First-principles data

When the (10-11) surface of SrCu2Si (space group R-3m) (ending in half a plane of Si over Cu) is calculated with DFT (r2SCAN), the direction-averaged surface stress (tensile positive) is 0.4 N/m.

When Cd-site In (In_Cd) in Zn4CdSe5 (space group R3m) is calculated with r²SCAN with HSE06 band edges, the (+/0) charge transition level above the VBM is 1.89 eV and the (+/0) charge transition level below the CBM is 0.02 eV.

We ran r²SCAN+U on MoFeMn2O6 (space group P1) and found that its magnetic moment per atom is 0.4 μ_B/atom.

When a La6Si7Br3(011) slab (space group Pmmn) (top layer Br, then Si) is calculated with DFT (r2SCAN), the work function φ is 3.3 eV.